Computed values

Within PBEsol, the band of the bend of OH bonded to B (mixed with the B-O stretch of OH bonded to B; the lower in wavenumber of 2 such; one mode per cell) at the reacting site before the step B-O-H* + HfCl4 → B-O-HfCl3* + HCl (earlier: BCl3 binds at O-H and loses Cl as HCl, then H2O replaces the grafted group's Cl with OH, releasing HCl (twice)) on α-cristobalite SiO2(101) surface with 4.9 single silanol groups per nm² (1.6 nm² cell) (remark: not checked against measurements; rough, from few k-points) is found to have an infrared intensity per cell, sum of the two in-plane polarizations of 36 km/mol.